Computed values

chlorinated m-HfO₂(1̄11) with 2.3 singly coordinated and 6.9 bridging Cl per nm², recoil ejection of HfCl from the surface, outward-normal kick to the whole HfCl group incl. shared ligands, 4 Hf-O, 2 Hf-Cl and 2 Cl-Hf bonds to the surface, Hf 2.16 Å below the highest atom, 1.31 nm² cell, 0 K by r²SCAN (remark: not checked against measurements) => rigid separation energy of neutral HfCl from the surface (no atoms relaxed) 18.97 eV